First-principles data

Formula & Symmetry & Functional & Result \\
\hline
CsLaTa2O7 & P4/mmm & r²SCAN & m*$_{DOS}$ (electrons) 1.3 m_e; conduction-band effective DOS at 300 K 3.9e+19 per cm³; energy of the next conduction band above the lowest one 0.05 eV; hole effective mass 3.0 m_e; m$_h$* (DOS) 5.6 m_e; effective density of states in the valence band at 300 K 3.4e+20 per cm³ \\
CoCl2·H2O & Pna21 & r2SCAN+U+rVV10 & m*$_{DOS}$ (electrons) 21 m_e; conduction-band effective DOS at 300 K 2.4e+21 per cm³; energy of the next same-spin conduction band above the lowest conduction band 0.00 eV; hole effective mass 1.5 m_e; m$_h$* (DOS) 4.3 m_e; effective density of states in the valence band at 300 K 2.2e+20 per cm³ \\
C$_{17}$H$_{16}$O$_4$ & P1 & r2SCAN+rVV10 & m*$_{DOS}$ (electrons) 8.3 m_e; conduction-band effective DOS at 300 K 6e+20 per cm³; energy of the next conduction band above the lowest one 0.37 eV; hole effective mass 5.2 m_e; m$_h$* (DOS) 7.6 m_e; effective density of states in the valence band at 300 K 5.3e+20 per cm³ \\
LiAcNbN3 & C2/c & r²SCAN & m*$_{DOS}$ (electrons) 0.57 m_e; conduction-band effective DOS at 300 K 1.1e+19 per cm³; energy of the next conduction band above the lowest one 0.92 eV; hole effective mass 1.1 m_e; m$_h$* (DOS) 1.2 m_e; effective density of states in the valence band at 300 K 3.2e+19 per cm³ \\
C$_{18}$H$_{16}$N$_2$S$_2$ & P2$_1$/c & r2SCAN+rVV10 & m*$_{DOS}$ (electrons) 5.7 m_e; conduction-band effective DOS at 300 K 3.4e+20 per cm³; energy of the next conduction band above the lowest one 0.00 eV; hole effective mass 6.3 m_e; m$_h$* (DOS) 6.8 m_e; effective density of states in the valence band at 300 K 4.4e+20 per cm³ \\
LiCuHfSe$_3$ & P2$_1$/m & r²SCAN & m*$_{DOS}$ (electrons) 0.87 m_e; conduction-band effective DOS at 300 K 2e+19 per cm³; energy of the next conduction band above the lowest one 0.32 eV; hole effective mass 0.82 m_e; m$_h$* (DOS) 1.9 m_e; effective density of states in the valence band at 300 K 6.8e+19 per cm³ \\
Cs3Na2NpCl9 & P-3m1 & r2SCAN+rVV10 & m*$_{DOS}$ (electrons) 7.8 m_e; conduction-band effective DOS at 300 K 5.5e+20 per cm³; energy of the next same-spin conduction band above the lowest conduction band 0.00 eV; energy distance to the bottom of the conduction band of opposite spin 0.50 eV; hole effective mass 3.8 m_e; m$_h$* (DOS) 8.9 m_e \\
Na$_3$PdH$_5$ & P4/mbm & r²SCAN & m*$_{DOS}$ (electrons) 1.0 m_e; conduction-band effective DOS at 300 K 2.6e+19 per cm³; energy of the next conduction band above the lowest one 0.00 eV; hole effective mass 1.1 m_e; m$_h$* (DOS) 1.2 m_e; effective density of states in the valence band at 300 K 3.1e+19 per cm³ \\
ZrPO$_4$ & Cm & r²SCAN & m*$_{DOS}$ (electrons) 3.1 m_e; conduction-band effective DOS at 300 K 1.4e+20 per cm³; energy of the next conduction band above the lowest one 0.45 eV; hole effective mass 3.0 m_e; m$_h$* (DOS) 5.4 m_e; effective density of states in the valence band at 300 K 3.2e+20 per cm³ \\
BaTcO$_4$I & C2/m & r2SCAN+rVV10 & m*$_{DOS}$ (electrons) 9.8 m_e; conduction-band effective DOS at 300 K 7.7e+20 per cm³; energy of the next conduction band above the lowest one 0.01 eV; hole effective mass 1.8 m_e; m$_h$* (DOS) 7.6 m_e; effective density of states in the valence band at 300 K 5.3e+20 per cm³ \\
LiMn2Cr3O8 & R3m & r2SCAN+U & m*$_{DOS}$ (electrons) 1.6 m_e; conduction-band effective DOS at 300 K 5.3e+19 per cm³; energy of the next same-spin conduction band above the lowest conduction band 0.52 eV; energy distance to the bottom of the conduction band of opposite spin 0.93 eV; hole effective mass 3.1 m_e; m$_h$* (DOS) 4.1 m_e \\
Cs$_3$TlO$_3$ & C2/m & r2SCAN+rVV10 & m*$_{DOS}$ (electrons) 0.52 m_e; conduction-band effective DOS at 300 K 9.3e+18 per cm³; energy of the next conduction band above the lowest one 1.33 eV; hole effective mass 5.5 m_e; m$_h$* (DOS) 6.6 m_e; effective density of states in the valence band at 300 K 4.3e+20 per cm³ \\
K2NiWO2(PO4)2 & P41212 & r2SCAN+U & m*$_{DOS}$ (electrons) 3.8 m_e; conduction-band effective DOS at 300 K 1.9e+20 per cm³; energy of the next same-spin conduction band above the lowest conduction band 0.00 eV; energy distance to the bottom of the conduction band of opposite spin 0.11 eV; hole effective mass 6.9 m_e; m$_h$* (DOS) 6.9 m_e \\
Li$_6$H$_5$F & C2/m & r²SCAN & m*$_{DOS}$ (electrons) 0.73 m_e; conduction-band effective DOS at 300 K 1.6e+19 per cm³; energy of the next conduction band above the lowest one 1.28 eV; hole effective mass 0.85 m_e; m$_h$* (DOS) 2.0 m_e; effective density of states in the valence band at 300 K 7e+19 per cm³ \\
Ra$_2$NiF$_6$ & I4/mmm & r2SCAN+U & m*$_{DOS}$ (electrons) 8.0 m_e; conduction-band effective DOS at 300 K 5.6e+20 per cm³; energy of the next same-spin conduction band above the lowest conduction band 0.40 eV; hole effective mass 16 m_e; m$_h$* (DOS) 14 m_e; effective density of states in the valence band at 300 K 1.3e+21 per cm³ \\
TlCaVS4 & P21/m & r2SCAN+rVV10 & m*$_{DOS}$ (electrons) 1.7 m_e; conduction-band effective DOS at 300 K 5.6e+19 per cm³; energy of the next conduction band above the lowest one 0.20 eV; hole effective mass 1.1 m_e; m$_h$* (DOS) 3.2 m_e; effective density of states in the valence band at 300 K 1.4e+20 per cm³ \\
Rb$_6$AuBr$_5$ & C2/m & r2SCAN+rVV10 & m*$_{DOS}$ (electrons) 1.7 m_e; conduction-band effective DOS at 300 K 5.5e+19 per cm³; energy of the next conduction band above the lowest one 0.27 eV; hole effective mass 13 m_e; m$_h$* (DOS) 13 m_e; effective density of states in the valence band at 300 K 1.2e+21 per cm³ \\
CuMg14ZnO16 & P4/mmm & r²SCAN & m*$_{DOS}$ (electrons) 5.0 m_e; conduction-band effective DOS at 300 K 2.8e+20 per cm³; energy of the next same-spin conduction band above the lowest conduction band 3.18 eV; hole effective mass 5.6 m_e; m$_h$* (DOS) 6.1 m_e; effective density of states in the valence band at 300 K 3.8e+20 per cm³ \\
ZrAs2O7 & C2/c & r²SCAN & m*$_{DOS}$ (electrons) 1.2 m_e; conduction-band effective DOS at 300 K 3.2e+19 per cm³; energy of the next conduction band above the lowest one 0.38 eV; hole effective mass 4.7 m_e; m$_h$* (DOS) 6.0 m_e; effective density of states in the valence band at 300 K 3.7e+20 per cm³ \\
K$_2$CeScS$_4$ & P2/m & r2SCAN+rVV10 & m*$_{DOS}$ (electrons) 0.74 m_e; conduction-band effective DOS at 300 K 1.6e+19 per cm³; energy of the next same-spin conduction band above the lowest conduction band 0.11 eV; energy distance to the bottom of the conduction band of opposite spin 0.06 eV; hole effective mass 32 m_e; m$_h$* (DOS) 13 m_e \\
potassium gallium disulfide & C2/c & r²SCAN & m*$_{DOS}$ (electrons) 0.34 m_e; conduction-band effective DOS at 300 K 4.9e+18 per cm³; energy of the next conduction band above the lowest one 0.30 eV; hole effective mass 2.1 m_e; m$_h$* (DOS) 3.8 m_e; effective density of states in the valence band at 300 K 1.9e+20 per cm³ \\
CuMg$_2$F$_6$ & P4$_2$/mnm & r²SCAN & m*$_{DOS}$ (electrons) 41 m_e; conduction-band effective DOS at 300 K 6.6e+21 per cm³; energy of the next same-spin conduction band above the lowest conduction band 0.00 eV; m$_h$* (DOS) 43 m_e; effective density of states in the valence band at 300 K 7.1e+21 per cm³; valence-band separation E$_{v1}$ − E$_{v2}$ within the VBM spin channel 0.00 eV \\
Tl2USe2S2 & Immm, no. 71 & r2SCAN+rVV10 & m*$_{DOS}$ (electrons) 5.5 m_e; conduction-band effective DOS at 300 K 3.2e+20 per cm³; energy of the next conduction band above the lowest one 0.04 eV; hole effective mass 0.97 m_e; m$_h$* (DOS) 1.9 m_e; effective density of states in the valence band at 300 K 6.7e+19 per cm³ \\
EuTiSbO6 & P312, no. 149 & r²SCAN & m*$_{DOS}$ (electrons) 7.2 m_e; conduction-band effective DOS at 300 K 4.9e+20 per cm³; energy of the next same-spin conduction band above the lowest conduction band 2.61 eV; energy distance to the bottom of the conduction band of opposite spin 2.62 eV; hole effective mass 5.0 m_e; m$_h$* (DOS) 4.6 m_e \\